a single Si adatom on the Rh(100) surface was studied in r2SCAN+rVV10 (remark: the program warned about an electronic state), where its adatom–Rh bond length (shortest) at the most stable site equals 2.31 Å, its adatom height at the lowest-energy site, relative to the outermost atom of the clean surface equals 1.29 Å, its net Bader charge at the lowest-energy adsorption site equals 0.92 e and its magnitude of the Hirshfeld atomic spin population N↑ − N↓ of the adatom at the minimum-energy site equals 0.00 μ_B. Within LAK on r2SCAN geometries, an O atom (bonded to 1 In, 1 Ga and 2 Zn; 2.94 Å from the defect) at an O vacancy (charge +2; the missing O was bonded to 4 Zn; nearest metals Zn at 1.9 Å, Zn at 2.2 Å, Zn at 2.4 Å, Zn at 2.7 Å and Zn at 2.9 Å) in amorphous In-Ga-Zn oxide (In:Ga:Zn = 1:1:2) (remark: such values missed their lab check; a learned potential made the glass) is found to have a nuclear quadrupole coupling constant C_Q of ¹⁷O of -2.95 MHz. An O atom (bonded to 3 In and 1 Ga; 3.60 Å from the defect) at an O vacancy holding two H (charge 0; as two H on metals; the missing O was bonded to 3 In and 1 Ga; nearest metals Ga at 2.1 Å, In at 2.2 Å, In at 2.2 Å, In at 2.3 Å and In at 3.6 Å) in amorphous In-Ga-O with In:Ga = 3:1 was studied in r2SCAN (remark: not checked against measurements; a learned potential made the glass; with the core hole its sign may differ), where its O 1s XPS binding energy shift (initial-state approximation) referenced to the mean of all O sites in the defect-free film equals 0.04 eV and its initial-state O 1s core-level binding energy shift relative to the same atom in the defect-free structure equals -0.07 eV. An O atom (neighbours Ga at 1.87 Å (which has 4 O), Ga at 1.91 Å (4 O), Ga at 2.01 Å (5 O), Zn at 2.37 Å (4 O); 2.94 Å from the defect) at an O vacancy (charge 0; the missing O was bonded to 1 Ga and 2 Zn; nearest metals Ga at 1.5 Å, Zn at 1.5 Å, Zn at 1.9 Å, Ga at 3.0 Å and Zn at 3.3 Å) in amorphous Ga-Zn-O with Ga:Zn = 1:2 was studied in r2SCAN ΔSCF (remark: not checked against measurements; a learned potential made the glass), where its oxygen 1s core-level binding energy minus its mean value in the film without defects equals 0.64 eV. a carbon vacancy close to the interface between a SiO2 overlayer and 4H-SiC(11-20) (0.7 Å into the 4H-SiC from interface 1, at a site bonded to 4 Si) was studied in TASK (remark: one site in one model; the defect moves or rebonds away from this site; includes a wider rearrangement of the stack; the same calculation in HSE06 missed its lab check), where its Et − Ev (+1/0), 4H-SiC equals 0.21 eV and its Et − Ev (0/-1), 4H-SiC equals 2.49 eV. An O atom (bonded to 1 In and 2 Ga at 1.84 to 2.19 Å) in amorphous In-Ga-O with In:Ga = 1:5 (defect-free, quenched sample 8) was studied in HSE06 on r2SCAN geometries (remark: such values missed their lab check; a learned potential made the glass), where its nuclear quadrupole coupling constant C_Q of ¹⁷O equals 5.72 MHz. An ordered monolayer of the alkene C12H7F17 (Si-H* + R-CH=CH2 → Si-CH2CH2R*, R = 1H,1H,2H,2H-perfluorodecyl) on H-terminated Si(110) (one H per surface Si atom) (3.19 molecules per nm², 2 per cell) was studied in BEEF-vdW on rev-vdW-DF2 geometries (remark: this kind of calculation missed its lab check; such changes were mostly too negative), where its Φ_coated − Φ_uncoated (step in E_vac at zero band bending) equals 0.62 eV. Mo(Ge) in argutite (GeO2) (net spin 1 μB at charge +1 and 2 μB at charge 0) was studied in r2SCAN, where its ΔQ (+1/0) equals 0.82 amu^½ Å and its maximum displacement of any atom between the q = +1 and q = 0 geometries equals 0.05 Å. Within HSE06 on r2SCAN geometries, a Ga atom (bonded to 4 O; 3.88 Å from the defect) at interstitial H (charge -1; as H on metal; nearest metals Ga at 1.6 Å, Zn at 1.9 Å, Ga at 3.0 Å, Ga at 3.3 Å and Ga at 3.6 Å) in amorphous Ga-Zn-O with Ga:Zn = 2:1 (remark: such values missed their lab check; a learned potential made the glass; usually not the lowest form at this charge; includes a lasting rearrangement of the glass) is found to have a ⁷¹Ga quadrupolar coupling constant C_Q of 17.8 MHz. Within ωB97M-V/SMD//B3LYP-D4, the oxidation of the Si–Si bond in the silicon cluster model SiHF2-SiH3 by HO2⁻ in aqueous solution (3 further explicit waters, etchant at 1 mol/L, a second alternative to the lowest path found, multistep oxidation) (remark: this method missed its lab check; rough, as a constrained structure stands in for a saddle) is found to have a Gibbs energy of activation at 25 °C taken as the largest increase from the reactants or any preceding minimum of 36.3 kJ mol⁻¹. An ordered monolayer of the carboxylic acid C11H5F17O2 (R-COOH → RCOO* + ½ H2, R = 1H,1H,2H,2H-perfluorodecyl) on clean Cu(110) was studied in optB88-vdW on rev-vdW-DF2 geometries (remark: not checked against measurements; a thicker slab binds a little more weakly; a small difference, which magnifies errors), where its energy change per molecule added on taking the packing density from 2.79 to 3.19 per nm² (negative if energy is released) equals -1.6 eV and its energy change per molecule added on taking the packing density from 3.19 to 3.72 per nm² (negative if energy is released) equals -2.6 eV. Dissolved Zr in Ta2N (space group P-31m) (rich limits set by the pure elements or spontaneous vacancies, ignoring other compounds) was studied in PBEsol on r2SCAN geometries (remark: the same calculation in r2SCAN missed its lab check), where its activation energy for Ta-vacancy-mediated diffusion at equilibrium under Ta-rich conditions, referenced to the most stable site equals 6.40 eV and its activation energy for Ta-vacancy-mediated diffusion at equilibrium under N-rich conditions, referenced to the most stable site equals 4.81 eV. Within PBEsol (partly with r2SCAN force constants) + T-matrix and Boltzmann transport, Mn(Ga) in corundum-type Ga2O3 (charge +1, 3 unpaired electrons, no free-carrier scattering, 1e20 defects/cm³) (remark: the same calculation in r2SCAN missed its lab check on dopants that give free carriers; leaves out scattering by the defect's spin or reorientation) is found to have an avg. phonon-defect scattering rate (ΔM only, f = 1.5 THz) of 0.013 ns⁻¹, an avg. phonon-defect scattering rate (ΔM only, f = 2 THz) of 0.044 ns⁻¹, an avg. phonon-defect scattering rate (ΔM only, f = 3 THz) of 0.31 ns⁻¹, an avg. phonon-defect scattering rate (ΔM only, f = 4 THz) of 2.2 ns⁻¹, an avg. phonon-defect scattering rate (ΔM only, f = 6 THz) of 5.1 ns⁻¹ and an avg. phonon-defect scattering rate (ΔM only, f = 8 THz) of 6.9 ns⁻¹. Within HSE06, V_O with 2 N substituting for 2 adjacent O, near the amorphous La2O3/amorphous SiO2 interface (1.8 Å into the amorphous La2O3 from interface 1) (remark: one site in one model; a metastable level; involves a charge at which two N have bonded as N2 or its anion; the defect moves or rebonds away from this site; includes a wider rearrangement of the stack; this method missed its lab check) is found to have a Fermi level above the amorphous La2O3 VBM at which charge states +1 and 0 have equal formation energy of 2.56 eV. sphalerite-type AlN with Be and Sn occupying 8.33% and 8.33% of the cation sublattice, respectively (stress-free, one quasi-random Al40Be4Sn4N48 cell) was studied in r2SCAN+rVV10, where its effective coordination of N atoms equals 3.9 and its mean bond length at N sites equals 1.895 Å. A W atom (bonded to 6 F, and to 2 O of the surface) of intact adsorbed WF6 on ZrO2(-111) (monoclinic, hydroxylated, bridging OH at 4.5 nm⁻²) (coverage 0.75 per nm²) was studied in PBEsol ΔSCF on r2SCAN+rVV10 geometries (remark: its lab check passed, but had no case like this; its calibration, in a metal, may not carry over; a bond of the surface opens; less sure, as electrons probably drifted into a level that the hole pulls down; functionals disagree widely; less sure for a transition metal in a compound), where its BE(W 4f7/2) relative to E_vac of the surface prior to adsorption (single-line experimental calibration) equals 41.46 eV. isolated Cs atom on free-standing monolayer 1H-MoS2 with one Re-for-Mo substitution was studied in HSE06+rVV10 on r2SCAN+rVV10 geometries (remark: not checked against measurements; assumes that the spin changes freely), where its penetration barrier through the sheet from the landing site equals 12.60 eV and its through-sheet diffusion barrier from the deepest site equals 12.67 eV. N-vacancy defect near the interface between HfO2 and GaN(0001) (1.5 Å into the GaN from interface 1, the Ga face, (0001), of GaN against HfO2, at a site bonded to 4 Ga) was studied in HSE06 (remark: one site in one model; shallow levels aren't counted; the defect moves or rebonds away from this site; includes a wider rearrangement of the stack), where its stable charge state q at EF = EV (GaN) equals 3 e and its favored charge state under n-type-limit conditions, EF = EC of GaN equals 1 e. the aqueous cleavage of the Si-N bond of Si(OH)3-NHSiH3 (a cluster model of silicon nitride) by water (2 further explicit waters, in pure water, associative path) was studied in ωB97M-V/C-PCM//B3LYP-D4 (remark: this method missed its lab check), where its ΔG of the reactant complex vs. separated reactants (25 °C) equals 11.0 kJ mol⁻¹, its Gibbs free energy of the first transition state (Si-O bond formation and 2 H transfers) relative to the separated reactants at 25 °C equals 96.1 kJ mol⁻¹, its ΔGIM relative to the sum of the isolated reactants (adduct intermediate, T = 25 °C) equals 24.2 kJ mol⁻¹, its free energy of the second transition state (Si–N bond breaking) relative to the isolated reactants at 25 °C equals 28.5 kJ mol⁻¹ and its relative free energy of the product complex (PC) at 25 °C, with the sum of the isolated reactants set to zero equals -19.6 kJ mol⁻¹. The reaction Mg(CNCH3)2* + 2 Cl* → Mg vacancy + MgCl2(CNCH3)2(g) at a top Mg atom (originally bonded to 5 Cl) on MgCl2(10-14) (1.56 nm² cell) was studied in r2SCAN+rVV10 (remark: not checked against measurements; a state may be metastable), where its energy required for desorption of the etch product equals 2.85 eV. Within r2SCAN, an O atom (bonded to 3 In and 1 Ga; 3.69 Å from the defect) at an O vacancy (charge +2; the missing O was bonded to 1 In, 2 Ga and 1 Zn; nearest metals In at 2.4 Å, Ga at 2.5 Å, Zn at 2.7 Å, Ga at 2.8 Å and Zn at 3.2 Å) in amorphous oxide with a metal composition of In:Ga:Zn = 1:4:1 (remark: such values missed their lab check; a learned potential made the glass; includes a lasting rearrangement of the glass) is found to have a nuclear quadrupole coupling constant C_Q of ¹⁷O of 2.98 MHz and an EFG tensor asymmetry of 0.26. SiHCl3 on Si-terminated NbSi2(10-12) with a preadsorbed CH3O density of 3.9 × 10¹⁴ cm⁻² (1.53 nm² cell) was studied in rev-vdW-DF2 (remark: it may split as it lands), where its Bader charge on the adsorbate (net) equals -0.06 e, its work function change upon adsorption, ΔΦ equals 0.33 eV and its highest-frequency harmonic mode of the adsorbate equals 2216 cm⁻¹. A kink in a densely packed, square-faceted step of type A on the (111) facet of Al (space group Fm-3m) (unreconstructed, from the vicinal (9 7 13) surface with kinks 7.1 Å apart and terraces 9.5 Å wide, for the Al atom with 6 neighbours within 3.41 Å) was studied in PBEsol, where its outward relaxation perpendicular to the vicinal surface relative to the bulk-terminated position equals -0.12 Å and its mean bond strain with respect to the bulk crystal equals -2.6 %. the reaction Al(CH3)(Cp)* → Al(CH3)* + (Cp)* on Al/Ru-terminated RuAl(110) was studied in r2SCAN+rVV10//rev-vdW-DF2 (remark: the same calculation in rev-vdW-DF2 missed its lab check; an adsorbate's ring lies on the surface, and has nearly left its metal; the slab's lower magnetic state isn't used), where its barrier height from the adsorbed reactant to the transition state equals 0.12 eV. One Xe atom in a-Si:H (10% H, H12Si108 cell) (at one cell's bottleneck, in a ring of 12 Si atoms, centred 2.44 Å from the nearest atom of the undisturbed glass, closest contact Xe to Si 2.78 Å) was studied in r2SCAN on r2SCAN+rVV10 geometries (remark: not checked against measurements; a learned potential made the glass; one of the path's saddles is unconfirmed, so the barrier may be too low; a lower path may be missing), where its activation energy for permeation, from the gas phase to the top of the easiest path through the glass equals 6.81 eV and its diffusion barrier (highest point on the lowest-barrier path through the glass, relative to the lowest-energy site) equals 6.61 eV. Within r2SCAN with HSE06 band edges, Re on Al's site in InAlP2 (space group P-4m2) (remark: such peaks were too low in GaN) is found to have a peak emission energy Eem for electron capture at charge +1 (if radiative) of 1.38 eV. The etch step H(g) → H (on the site's own Si), with the surface's Si-C parted (the first reaction of H• near the Si-O back bond of (*CH2)2(*O)SiF; CH2 in place of two of the site's O neighbours) on (101)-oriented α-cristobalite SiO2 with 4.9 single surface silanol groups per square nanometer (1.63 nm² cell) was studied in HSE06-D3(BJ)//r2SCAN+rVV10 (remark: this method missed its lab check on barriers; another bond may react more easily; semilocal DFT tends to lower or remove radicals' barriers), where its E_act (adsorbed reactants → TS) equals 0.83 eV, its TS energy relative to isolated reactants equals 0.74 eV and its backward barrier equals 0.53 eV. Within HSE06, the Sc(Ga)-Li(Ga) associate in alpha-GaN (charge -1, spin 1/2, about C1 symmetry, nucleus: Li with 4 N at 1.95 to 2.36 Å, part of the defect, 2.36 Å from the atom with the most spin) is found to have a PAW-sphere p spin population of the atom of 0.002 electrons. Within RPBE//rev-vdW-DF2, the reaction CH3C(C)NH2* → CH2C(C)NH2* + H* on Co/Si-terminated CoSi2(110) (remark: not checked against measurements) is found to have a ΔrE for separately adsorbed species of 0.98 eV. Within r2SCAN, P(S) in zinc blende SZn (space group F-43m) (charge +3, C1 symmetry, further mode above the host's phonon bands: the highest of 3 calculated, largest on an S with 4 Zn as neighbours) (remark: the defect has a further local mode, which wasn't calculated; the cell may be too small) is found to have a harmonic vibrational frequency of 402 cm⁻¹. Within HSE06 on r2SCAN geometries, an O atom (bonded to 2 Ga and 1 Zn at 1.82 to 2.02 Å) in amorphous Ga-Zn-O with Ga:Zn = 5:1 (defect-free, quenched sample 5) (remark: such values missed their lab check; a learned potential made the glass) is found to have a nuclear quadrupole coupling constant C_Q of ¹⁷O of 3.72 MHz. Within LAK on r2SCAN geometries, bulk AlP (F-43m) in which 1.56% of the phosphorus sites are occupied by selenium (impurity density 3.8×10²⁰ cm⁻³) (periodic array of neutral dopants, at the undoped r2SCAN lattice, no spin-orbit coupling) (remark: the same calculation in HSE06 missed its lab check) is found to have an EF − EV of 2.597 eV, an optical effective mass of electrons m*_opt of 0.416 m_0 and a ħω_p of 1.12 eV.